DFT results

Compound	Symmetry	Theory	Remark	Result
GeIr2LaSi	I4mm	PET-OMat-S (machine-learned potential)	-	Hill-averaged shear modulus GH 85.08 GPa; Hill Young's modulus EH 210.5 GPa; elastic stiffness constant C11 259.1 GPa; elastic stiffness constant C12 103.9 GPa; elastic stiffness constant C13 77.48 GPa; elastic stiffness constant C33 187.5 GPa
Se4SnZn3	I-42m	r²SCAN	-	volume per atom 26.0 Å^3/atom
BaMgOS	P63mc	PBEsol+U+D4	without LO-TO splitting	maximum zone-center phonon frequency (no LO-TO splitting) 639 cm-1
BaPbTe2	R-3m	rMS-RPBEl	-	calculated lowest direct bandgap 1.821 eV